Computed values

Crystal & System & Method & Remark & ¹⁷O NMR quadrupolar coupling parameter C_Q [MHz] \\
\hline
amorphous In-Ga-Zn oxide (In:Ga:Zn = 2:1:3) & O atom (bonded to 1 Ga and 3 Zn; 3.26 Å from the defect) at interstitial H (charge +1; as a hydroxyl; nearest metals In at 2.7 Å, In at 2.8 Å, Zn at 2.8 Å, Zn at 2.8 Å and Ga at 3.1 Å) & HSE06 on r²SCAN geometries & such values missed their lab check; a learned potential made the glass; includes a lasting rearrangement of the glass & -1.09 \\
amorphous 3:1:2 indium-gallium-zinc oxide & O atom (bonded to 2 In, 1 Ga and 1 Zn; 3.40 Å from the defect) at an O vacancy holding two H (charge +2; as one H on metal and a hydroxyl; the missing O was bonded to 4 In; nearest metals In at 2.1 Å, In at 2.3 Å, In at 2.3 Å, In at 2.6 Å and Ga at 3.5 Å) & LAK on r²SCAN geometries & such values missed their lab check; a learned potential made the glass & 1.13 \\
amorphous In-Ga-Zn oxide (In:Ga:Zn = 2:3:1) & O atom (bonded to 2 Ga and 2 Zn; to 2 Ga and 1 Zn without the defect; 2.54 Å from the defect) at interstitial H (charge -1; as H on metal; nearest metals Ga at 1.5 Å, Ga at 2.5 Å, Ga at 2.7 Å, In at 2.9 Å and In at 3.2 Å) & LAK on r²SCAN geometries & such values missed their lab check; a learned potential made the glass; usually not the lowest form at this charge & -4.38 \\
amorphous In-Ga-Zn oxide (In:Ga:Zn = 5:1:6) & O atom (bonded to 2 In and 1 Zn at 1.94 to 2.13 Å), defect-free, quenched sample 7 & r²SCAN with semicore states & such values missed their lab check; a learned potential made the glass & 4.50 \\